{"compound": "HfZr4TiN6", "space_group": "Cm", "system": "(100) in-plane biaxial strain of -2.4%", "method": "MACE-MPA-0 (machine-learned potential)", "volume [Å³ per atom]": 11.4}